First-principles data

Formula  System  Method  Remark  Ti 2p initial-state CLS vs. defect-free bulk [eV]
rutile (TiO2)  Ag_Ti center, charge -3, atom: Ti with 6 O at 1.85 to 2.02 Å, 2.9 Å from the defect  r2SCAN ΔSCF  such values missed their lab check, which had only other elements  -0.40